Calculated properties

We ran RPBE on Zn diffusion along the Cu Σ5(001) twist GB (fcc) (remark: the same calculation in r2SCAN missed its lab check) and found that its Em(Zn_Cu–V_Cu) along [310] is 0.31 eV, its Em(Zn_Cu–V_Cu) along [-130] is 0.29 eV, its zinc interstitial or interstitialcy migration barrier in the [310] direction is 0.30 eV and its zinc interstitial or interstitialcy migration barrier in the [-130] direction is 0.30 eV.